First-principles data

Compound; Symmetry; Functional; Root-mean-square Fermi velocity [10⁵ m/s]; Plasma frequency along a [eV]; Plasma frequency along b [eV]; Plasma frequency along c [eV]
TiTa3Co8Ga3Si; Pm-3m; r2SCAN; 4.67; 2.90; 2.90; 2.90
Ta3WNi2; Fmm2; r2SCAN; 3.03; 3.69; 3.12; 3.30
HfNbAl2; I4/mmm; r2SCAN; 6.24; 4.97; 4.97; 4.94
WRu6Si; P-6m2; r2SCAN; 2.64; 3.17; 3.17; 3.61
AcAl4; Imma; r2SCAN; 6.76; 5.39; 3.59; 4.01
Ta2FeOsAl2; C2/m; r2SCAN; 3.65; 4.35; 3.50; 3.72
HfFeAl; P-62m; r2SCAN; 2.21; 2.54; 2.54; 2.79
ThAl2; I41/amd; r2SCAN; 4.98; 1.63; 1.63; 1.48
CsCl-type MnNi; -; r2SCAN; 6.19; 6.34; 6.34; 6.34
MoBe2; P63/mmc; r2SCAN; 3.89; 2.61; 2.61; 3.23